DFT results

V2CrS4 [P-1, #2], I_{S} center (5-fold site), 1 in 16 by r²SCAN (remark: doubtful: the cells may be in different spin or electronic states, so their differences needn't come from the stated change) -> mean density of states in a window of roughly ±0.4 eV centred on E_F 0.325 states/eV per atom, net spin magnetization integrated over the cell 1.287 Bohr magnetons
Mo2TiSi2C5 [R3m, #160], In_{Ti} center, 1 in 4 by vdW-DF-cx -> mean density of states in a window of roughly ±0.4 eV centred on E_F 0.372 states/eV per atom
Mn3Ta2Hf, film with its surfaces parallel to the (110) planes, about 9 Å thick by HSE -> magnetic moment per atom 0.6 μ_B/atom
CdLi2SiTe2Se2 [C2, #5] by r²SCAN -> electron band mass 0.20 m_0
Ir3Ru [P-6m2, #187], Pt_{Ir} center (next to 12 Ir), 1 in 27 by HSE -> mean density of states in a window of roughly ±0.4 eV centred on E_F 0.813 states/eV per atom
Cs4Cu2SbBi [Amm2, #38] by B3LYP -> computed largest energy gap near the Fermi level 1.997 eV, computed E_gap (HOMO-LUMO) 1.997 eV
MgHgCdO3 [Cc, #9] by r²SCAN -> directionally averaged hole effective mass (harmonic mean) 0.526 m_0, ΔE_mix vs. Cmc21 Hg2MgO3 and Cmc21 Cd2MgO3 -2.602 meV per atom
Zn2CaSrAs3 [P-1, #2], neutral Zn_{Ca} center, 28-atom cell, from the pure elements by HSE (remark: doubtful: it includes the strain energy of another functional's geometry) -> formation energy 3.1 eV
epsilon-Ti2N [P42/mnm], Ta substituting for Ti, 1 in 16 by r²SCAN -> substitution energy 0.7 eV
AgPdSrAs2 [P4/nmm, #129], (100) surface plane, 4.4 Å film by GGA-PBEsol -> mean density of states in a window of roughly ±0.2 eV centred on E_F 0.462 states/eV per atom
Mo2WTa2S10 [Cm, #8], two-dimensional structure, 1 layer by r²SCAN -> mean density of states in a window of roughly ±0.2 eV centred on E_F 0.322 states/eV per atom
TiRu3Al2 [Cmmm] by r²SCAN -> mean density of states in a window of roughly ±0.2 eV centred on E_F 0.648 states/eV per atom